First-principles data

| crystal | space group | system | functional | remark | result |
|---|---|---|---|---|---|
| GaAlO3 | R3c | (11-20) surface, 4.9 Å film | HSE06@PBE | - | ionization energy 8.14 eV |
| hafnium platinum silicide HfPtSi2 | Pmc21 | (010) surface, 20.4 Å thick layer | DFT (PBE) | - | workfunction 3.46 eV |
| tungsten molybdenum sulfide WMoS4 | Pm | isolated sheet, 1-layer slab | HSE06@PBE | - | ionization energy 5.99 eV |
| TiNiGe2 | Pmn21 | (100) surface, 5.8 Å film | optB88-vdW | - | calculated E_g 0.00 eV |
| CoCuAl2 | Pmn21 | (100) surface, 6.2 Å film | DFT (PBEsol) | - | D(E) averaged from about 0.2 eV below to about 0.2 eV above E_F 0.700 states/eV per atom |
| intermetallic CrSn2 | - | slab model of the (0001) surface, roughly 7 angstroms thick | DFT (PBEsol) | doubtful | spin polarisation of the electronic states near the Fermi level -0.23 % |
| chalcopyrite copper gallium selenide | - | V_{Cu} (q = 0), 32-atom cell, chemical potentials of the pure elements | DFT-LDA | - | ΔE_f 0.48 eV |
| SnGeS4 | P3m1 | neutral Ge interstitial, 24-atom cell, from the pure elements | optB86b-vdW | doubtful: it includes the strain energy of another functional's geometry | ΔE_f 0.12 eV |